{"compound": "ordered Zr₀.₅Ti₀.₅O₂", "space_group": "P2₁/m, no. 11", "system": "pressure: 10 GPa", "method": "DFT (PBE)", "longest O–neighbour distance in the first coordination sphere [Å]": 2.119, "ΔV/V [%]": -6.093}
{"compound": "Al₃As₂Sb", "space_group": "P3m1, no. 156", "system": "shear strain of +3% between the [11-20] and [1-100] directions", "method": "DFT (PBE)", "hole eff. mass (directional harmonic avg.) [m_0]": 0.219, "strain energy [meV/atom]": 2.820, "shear stress component [GPa]": 1.167}